DFT results

crystal & symmetry & method & remark & energy relative to the composition-weighted average of W2Mn4GeSi and W2Cr4GeSi in their P4/mmm forms [meV atom⁻¹] \\
\hline
Cr5Ge2Mn3Si2W4 & Fmm2, #42 & HSEsol & doubtful: it includes the strain energy of another functional's geometry & -104.4 \\